crystal, system, theory, remark, result
cyclo[C(CH2CH3)CH2CH2CH2CH2CH2] adsorbed on Mo(110), -, rev-vdW-DF2, -, net QTAIM charge on the adsorbate -0.42 e; work function change upon adsorption at one adsorbate per 1.12 nm² -1.11 eV; highest harmonic wavenumber of the adsorbate 3004 cm-1
"dried amorphous SiO2 with strained, exposed Si sites, 1.4 free OH/nm² and adsorbed MoOCl4", "coverage 0.69 per nm², intact", r2SCAN+rVV10, "one small patch, and a learned potential made the glass; the surface is metastable, as it has a lower form; at best metastable, as a reacted form is lower in r2SCAN+rVV10", net atoms-in-molecules (Bader) charge on the adsorbate -0.04 e; change in vacuum level on adsorption -0.31 eV
TiF4 adsorbed on the Ru(0001)(2×2)-O surface with O in hcp hollows at 1/4 ML, "coverage 0.99 per nm², intact", r2SCAN+rVV10, a bond of the surface opens, net atoms-in-molecules (Bader) charge on the adsorbate -0.27 e; Δφ upon adsorption 0.68 eV